{"formula": "β-Si3N4", "sg": "P63/m", "case": "vacancy of N, charge 0, spin 1/2, on the N site with 3 Si at a mean 1.73 Å, about Cs symmetry, nucleus: N with 3 Si at 1.73 Å, 1.73 Å from the atom with the most spin", "xc": "DD-PBE0 on HSE06 geometries", "¹⁴N isotropic hyperfine coupling constant [MHz]": 29.1, "b(¹⁴N) in A∥ = a + 2b [MHz]": 3.58, "¹⁴N quadrupole coupling constant e²qQ/h [MHz]": -2.19, "spin density integrated over the atom's Voronoi cell [electrons]": 0.073}